Computed values

According to r2SCAN, SrIr4In6 [I-42m, #121] has an interband contribution to ε_2 at 0.5 eV of 70, an interband contribution to ε_2 at 0.75 eV of 44, an interband contribution to ε_2 at 1 eV of 24, an interband contribution to ε_2 at 1.25 eV of 23, an interband contribution to ε_2 at 1.5 eV of 18 and an interband contribution to ε_2 at 2 eV of 12.
According to r2SCAN, NiPt2 [I4/mmm, #139] has an interband contribution to ε_2 at 3 eV of 12 and an interband contribution to ε_2 at 5 eV of 5.2.
At the r2SCAN level, La3In2Sn [P-3m1] shows an interband contribution to ε_2 at 3 eV of 11 and an interband contribution to ε_2 at 5 eV of 6.5.
At the r2SCAN level, YNiBi [P63mc, #186] shows an interband contribution to ε_2 at 3 eV of 14 and an interband contribution to ε_2 at 5 eV of 9.1.
At the r2SCAN level, LaNi2GeP [I4mm, #107] shows an interband contribution to ε_2 at 0.5 eV of 45, an interband contribution to ε_2 at 0.75 eV of 28, an interband contribution to ε_2 at 1 eV of 17, an interband contribution to ε_2 at 1.25 eV of 13, an interband contribution to ε_2 at 1.5 eV of 16 and an interband contribution to ε_2 at 2 eV of 15.
According to r2SCAN, Rh2BiSb [P-6m2, #187] has an interband contribution to ε_2 at 3 eV of 8.8 and an interband contribution to ε_2 at 5 eV of 9.9.
According to r2SCAN, V5Cr4Co [P4/mmm] has an interband contribution to ε_2 at 3 eV of 32 and an interband contribution to ε_2 at 5 eV of 9.1.
According to r2SCAN, Sc6Pt5 [Immm, #71] has an interband contribution to ε_2 at 0.5 eV of 91, an interband contribution to ε_2 at 0.75 eV of 64, an interband contribution to ε_2 at 1 eV of 46, an interband contribution to ε_2 at 1.25 eV of 22, an interband contribution to ε_2 at 1.5 eV of 15 and an interband contribution to ε_2 at 2 eV of 7.9.